Calculated properties

[HSE06] LaPdAuSn2 intermetallic (P4/nmm, No. 129), (100)-oriented surface, 6.9 Å film: average DOS within approximately ±0.2 eV of the Fermi level = 0.556 states/eV per atom
[vdW-DF2] Mg2NiGa3 (Cmcm), (010) surface, 12.7 Å film: average DOS within approximately ±0.2 eV of the Fermi level = 0.443 states/eV per atom
[HSE06] Sc2ZnAl3 intermetallic (P63/mmc, No. 194), (10-10)-oriented surface, 13.8 Å film: average DOS within approximately ±0.2 eV of the Fermi level = 0.575 states/eV per atom
[r2SCAN] TiNbMoAl intermetallic (P4mm, No. 99): average DOS within approximately ±0.2 eV of the Fermi level = 0.466 states/eV per atom, average Fermi velocity = 2.922 10⁵ m/s
[PBEsol] Hf5In intermetallic (P4/mmm, No. 123): average DOS within approximately ±0.2 eV of the Fermi level = 1.153 states/eV per atom, modulus of rigidity (Hill average) = 50.64 GPa, Young's modulus (Voigt–Reuss–Hill average) = 130.9 GPa, stiffness matrix element C11 = 190.9 GPa, stiffness matrix element C12 = 41.64 GPa, stiffness matrix element C13 = 79.09 GPa
[r2SCAN] BaPd2Al intermetallic (Pmmn, No. 59), (010)-oriented surface, 10.4 Å film: average DOS within approximately ±0.2 eV of the Fermi level = 0.495 states/eV per atom
[mBEEF] NbNiSn (F-43m), (110) surface, 10.5 Å film: average DOS within approximately ±0.2 eV of the Fermi level = 0.481 states/eV per atom
[PBEsol] Zr2AgAl2 intermetallic (P4/mbm, No. 127): average DOS within approximately ±0.2 eV of the Fermi level = 0.448 states/eV per atom, modulus of rigidity (Hill average) = 73.29 GPa, Young's modulus (Voigt–Reuss–Hill average) = 181.3 GPa, stiffness matrix element C11 = 188.8 GPa, stiffness matrix element C12 = 85.61 GPa, stiffness matrix element C13 = 79.21 GPa
[PBEsol] Ba2Cu3Se2O2 (I4/mmm), (100) surface, 6.0 Å film (remark: doubtful): average DOS within approximately ±0.2 eV of the Fermi level = 0.292 states/eV per atom
[PBEsol] Sc4ZrZn intermetallic (P4/mmm, No. 123), (110)-oriented surface, 6.8 Å film: average DOS within approximately ±0.2 eV of the Fermi level = 1.885 states/eV per atom
[PBEsol] AgAl8 intermetallic (I4/mmm, No. 139), (001)-oriented surface, 8.0 Å film: average DOS within approximately ±0.2 eV of the Fermi level = 0.455 states/eV per atom
[LDA] CaNi4Sn2 intermetallic (I4/mcm, No. 140), (101)-oriented surface, 8.1 Å film: average DOS within approximately ±0.2 eV of the Fermi level = 0.745 states/eV per atom